{"compound": "BaPd2Zn2", "space_group": "Fmmm", "method": "HISS", "DOS within ~0.4 eV of EF [states/eV per atom]": 0.288}
{"compound": "Nb6WRh", "space_group": "I4/mmm", "method": "r2SCAN meta-GGA", "DOS within ~0.4 eV of EF [states/eV per atom]": 0.744}
{"compound": "Pd3Nb6S17Br", "space_group": "Cm", "method": "vdW-DF3-opt2", "DOS within ~0.4 eV of EF [states/eV per atom]": 0.189}
{"compound": "NaCd4As3", "space_group": "R-3m", "system": "Mg substituting for Cd (3-fold site), 1 in 16", "method": "r2SCAN+SOC", "DOS within ~0.4 eV of EF [states/eV per atom]": 0.046}
{"compound": "TaCo2P2", "space_group": "P-3m1", "method": "TM", "DOS within ~0.4 eV of EF [states/eV per atom]": 0.561}
{"compound": "MgVGaO4", "space_group": "Imma", "method": "WC", "DOS within ~0.4 eV of EF [states/eV per atom]": 0.360, "spin polarisation near the Fermi level [%]": 96.48, "largest local magnetic moment (spin contribution) [μB]": 1.758}
{"compound": "Y2Rh3Sn5", "space_group": "P21", "method": "DFT-LDA", "DOS within ~0.4 eV of EF [states/eV per atom]": 0.444}
{"compound": "MgVRu2", "space_group": "P4/mmm", "method": "TASK", "DOS within ~0.4 eV of EF [states/eV per atom]": 0.616}
{"compound": "HfMo3Se2Te6", "space_group": "P3m1", "system": "Sb substituting for Te (site 6 of 6), 1 in 24", "method": "HSE06 hybrid DFT", "DOS within ~0.4 eV of EF [states/eV per atom]": 0.153}
{"compound": "Co2AgAl2", "space_group": "R3m", "method": "DFT (PBEsol)", "DOS within ~0.4 eV of EF [states/eV per atom]": 0.855, "spin polarisation near the Fermi level [%]": -37.80, "largest local magnetic moment (spin contribution) [μB]": 1.097}
{"compound": "Pt3Ni4Ge4", "space_group": "P3m1", "system": "point defect Va_Pt (q = 0) (14-fold site), 33-site supercell", "method": "BEEF-vdW", "DOS within ~0.4 eV of EF [states/eV per atom]": 0.490}
{"compound": "Mg2Pt5Cu", "space_group": "I4/mmm", "method": "mBEEF", "DOS within ~0.4 eV of EF [states/eV per atom]": 0.578}
{"compound": "Mg2Sc2Cu", "space_group": "I4/mmm", "system": "point defect Mg_i (q = 0), 25-site supercell", "method": "HISS", "remark": "doubtful: the average over energy may be far from the value at the Fermi level itself, and can even change the other way", "DOS within ~0.4 eV of EF [states/eV per atom]": 0.489}
{"compound": "Zr6AuSn", "space_group": "Pm-3", "system": "point defect Bi_Sn, on 1 of 4 sublattice sites", "method": "optB88-vdW", "DOS within ~0.4 eV of EF [states/eV per atom]": 0.894}
{"compound": "ScHf2Co4Si4", "space_group": "C2/m", "system": "point defect Sc_Hf (q = 0), 33-site supercell", "method": "HSE06 hybrid DFT", "DOS within ~0.4 eV of EF [states/eV per atom]": 0.407}
{"compound": "CaPtGeSi2", "space_group": "I4mm", "system": "point defect As_Ge, on 1 of 9 sublattice sites", "method": "r2SCAN meta-GGA", "DOS within ~0.4 eV of EF [states/eV per atom]": 0.266}
{"compound": "Ta2W5Mo", "space_group": "Pbam", "system": "neutral W vacancy (site 2 of 3), 32-atom cell", "method": "rev-vdW-DF2", "DOS within ~0.4 eV of EF [states/eV per atom]": 0.572}
{"compound": "WMoCr", "space_group": "P3m1", "system": "point defect Va_W (q = 0) (14-fold site), 36-site supercell", "method": "optB88-vdW", "DOS within ~0.4 eV of EF [states/eV per atom]": 0.739}
{"compound": "CaIn2Bi", "space_group": "P4/mmm", "method": "r2SCAN+D3(BJ)", "DOS within ~0.4 eV of EF [states/eV per atom]": 0.420}
{"compound": "Co3Si", "space_group": "P63/mmc", "system": "point defect Pd_Si, on 1 of 6 sublattice sites", "method": "r2SCAN+rVV10", "remark": "doubtful: the cells may be in different spin or electronic states, so their differences needn't come from the stated change", "DOS within ~0.4 eV of EF [states/eV per atom]": 0.892, "total magnetization of the cell [μB]": 26.59}
{"compound": "β-W-type Nb3In", "system": "point defect Au_In, 12.5% Au-doped", "method": "DFT (PBEsol)", "DOS within ~0.4 eV of EF [states/eV per atom]": 1.261}
{"compound": "Mn2PtCu", "space_group": "F222", "method": "SOGGA11", "remark": "not the ground state", "DOS within ~0.4 eV of EF [states/eV per atom]": 0.725, "spin polarisation near the Fermi level [%]": -17.30, "largest local magnetic moment (spin contribution) [μB]": 3.634}
{"compound": "BaCa3Al8", "space_group": "P3m1", "method": "vdW-DF-cx", "DOS within ~0.4 eV of EF [states/eV per atom]": 0.498}
{"compound": "RhPtPdSn", "space_group": "Pmmm", "system": "neutral Pt vacancy, 32-atom cell", "method": "DFT (PBEsol)", "DOS within ~0.4 eV of EF [states/eV per atom]": 0.785}